| formula | case | functional | remark | forward reaction barrier from the adsorbed state [eV] | transition-state energy relative to the separated reactants [eV] | activation energy of the reverse reaction [eV] |
|---|---|---|---|---|---|---|
| bare Cu(110) surface | reaction H2O → OH* + H* (dissociative adsorption), 1.08 nm² surface cell | RPBE//r2SCAN+rVV10 | r2SCAN+rVV10 missed its lab check on barriers | 0.96 | 0.85 | 0.84 |